Formula, Symmetry, System, Method, Remark, Result
amorphous Ga2O3 (a-Ga2O3), -, "O atom (bonded to 3 Ga at 1.86 to 2.02 Å) (the lower in coupling of 2 such), defect-free, melt-quenched sample 6", LAK on r²SCAN geometries, such values missed their lab check; a learned potential made the glass, ¹⁷O quadrupolar coupling constant C_Q 4.87 MHz
Au solute at the Σ13 (431)/[-111] symmetrical tilt grain boundary of bcc Mo, -, "solute swapped for a Mo atom 3.5 Å from the plane of the boundary, one per 1.01 nm² of boundary area", r2SCAN, this method missed its lab check, energy of the segregated solute minus that of the solute on a substitutional site in bulk Mo -0.19 eV
elementary step HCHO* → HCO* + H* on the Rh(111) surface precovered by 2.5 Me-amd nm⁻², -, "1.57 nm² cell, Me-amd: N,N'-dimethylacetamidinate", harmonic transition-state theory on RPBE//rev-vdW-DF2, any barrier to entering the layer is left out, "log10 γ (reaction probability per gas-phase collision with the surface, no blocking by the layer, 300 °C) -2.8"
clean GaAs (110), -, "reaction Si2H6(g) → SiH3* + SiH3* (dissociative adsorption; SiH3 goes to the Ga atom and SiH3 to the As atom) at two bonded surface atoms (bare Ga and bare As), 1.35 nm² simulation cell", HSE06-D3(BJ)//r²SCAN+rVV10, not checked against measurements, adsorption energy of the reactant before it reacts (negative values mean binding) -0.62 eV; E_rxn (product vs. separated reactants) -1.31 eV
antipolar Pbca-HfO2 with 6.25% of the host cations replaced by scandium and 3.12% by molybdenum, -, "σ = 0, single SQS configuration, Hf29Sc2MoO64", r2SCAN, not checked against measurements, "pseudocubic lattice parameter, shortest axis 4.997 Å; pseudocubic lattice parameter bpc, with apc ≤ bpc ≤ cpc 5.058 Å; largest pseudocubic lattice parameter 5.221 Å"
rutile GeO2, P42/mnm, "Sr on Ge's site, with the pure elements as reservoirs", HSE06, not checked against measurements, defect formation enthalpy with the Fermi energy at midgap 4.13 eV; most stable charge state with the Fermi level at midgap -2 e; E_form at the VBM (q = 0) 5.87 eV; E_form at the VBM (q = -1) 6.85 eV; E_form at the VBM (q = -2) 7.91 eV
"wurtzite AlN alloyed with Zn and Zr at 8.33% and 8.33% of the cation sites, respectively", -, "(0001) film with εxx = εyy = +2% in the film plane, one Al40Zn4Zr4N48 SQS supercell, all dipoles reversed together via the layered hexagonal structure", r²SCAN+rVV10, not checked against measurements, "transition-state energy for polarization switching, relative to the initial polar state 230.4 meV per formula unit; end-point energy difference of the switching path (final minus initial) at fixed dopant arrangement -1.4 meV per formula unit; spontaneous polarisation along c, taken as half the switched charge 114.9 μC/cm2"
zinc-blende InP, F-43m, interstitial N, r²SCAN+rVV10, -, Bader charge on N for defect charge state q = +2 -1.66 e
antiferrodistortive TiSrO3, -, "silver-for-titanium substitution (Ag_Ti), charge -1, spin 1, about C1 symmetry, nucleus: Sr with 12 O at 2.60 to 2.98 Å, 3.37 Å from the atom with the most spin, mean of 4 alike", DD-PBE0 on HSE06 geometries, some of the distortion may be the host's own, ⁸⁷Sr quadrupolar coupling constant CQ -8.17 MHz; net unpaired spin inside the atomic Voronoi polyhedron -0.002 electrons
amorphous In-Ga-Zn oxide (In:Ga:Zn = 4:1:1), -, "In atom (with a share of the trapped electrons; neighbours O at 2.05, 2.19, 2.28 and 2.47 Å; nearest metal In at 2.89 Å; 5.79 Å from the defect) at interstitial H (charge -1; as a hydroxyl; nearest metals In at 2.6 Å, In at 2.7 Å, In at 2.8 Å, Zn at 3.2 Å and In at 3.2 Å)", LAK on r²SCAN geometries, "such values missed their lab check, which had only other elements; a learned potential made the glass; it may ionize in a larger cell; metals trap two of the electrons, and in HSE06 such forms are almost never as stable as charge +1; the sign means little, as η is near 1", indium-115 quadrupolar coupling C_Q -315 MHz; electric field gradient asymmetry parameter 0.90
amorphous ternary oxide containing gallium and zinc in a mole ratio of 5 to 1, -, "O atom (bonded to 2 Ga and 2 Zn at 1.88 to 2.09 Å), defect-free, melt-quenched sample 3", r²SCAN with semicore states, such values missed their lab check; a learned potential made the glass, ¹⁷O quadrupolar coupling constant C_Q 2.01 MHz
non-crystalline Al3O3N, -, "reaction Al-O + NH3 → Al-NH2 + H-O of one molecule with one Al-O bond, for a single 1.98 Å bond selected for its low transition-state energy, attacked Al coordinated by 4 O and 1 N, leaving O by 3 Al at 89° and 138° to that bond", r²SCAN on r²SCAN+rVV10 geometries, "barely checked against measurements; a learned potential made the glass; other bonds change too; probably about 0.2 eV too low, to judge by coupled cluster on molecules; the search is unsure in glasses with a metal; the attacked bond doesn't fully break; a higher saddle may lie on the way", transition-state energy relative to the gas-phase molecule and pristine glass 1.28 eV
amorphous In-Ga oxide (In:Ga = 1:1), -, "In atom (bonded to 5 O at 2.05 to 2.56 Å), defect-free, quenched sample 5", LAK on r²SCAN geometries, "such values missed their lab check, which had only other elements; a learned potential made the glass", indium-115 quadrupolar coupling C_Q -198 MHz
ordered Mg0.5Zn0.5O, Pmc2_1, "phosphorus interstitial defect (P_i), alloy with ordered site occupancies", r2SCAN, the spin is unsure; a lower state may be missing; this charge state isn't settled, "m_loc(P), q = 0, PAW-sphere projection 0.31 Bohr magnetons"
isolated Ir adatom at the A-type step (square microfacet) of Pt(111), -, -, transition-state theory on r²SCAN+rVV10 with PBEsol's prefactor, this method missed its lab check on barriers; functionals disagree on its spin; the slab's magnetism may be an artefact, k_terrace per path for hopping (T = 25 °C) 5.4e+07 s⁻¹; k_terrace per path for hopping (T = 100 °C) 4.9e+08 s⁻¹; k_terrace per path for hopping (T = 250 °C) 6e+09 s⁻¹; k_terrace per path for hopping (T = 400 °C) 2.4e+10 s⁻¹
amorphous In-Ga-Zn oxide (In:Ga:Zn = 2:1:3), -, "O atom (neighbours Ga at 1.82 Å (which has 4 O), Zn at 1.96 Å (4 O), In at 2.12 Å (6 O)), defect-free, quenched sample 7, 1 eV broadening, energy scale calibrated to ZnO's measured peak", r²SCAN with a full core hole, such values missed their lab check; a learned potential made the glass, "leading-edge position of the O K-edge XAS at σ_abs = 0.25 Mb 531.84 eV; O K-edge XAS centroid (528–548 eV) 538.69 eV; O K-edge NEXAFS peak position (1st of 3) 533.7 eV; photon energy of O K-edge absorption peak 2 of 3 537.6 eV; E_peak (O K-edge absorption, peak 3 of 3) 540.9 eV"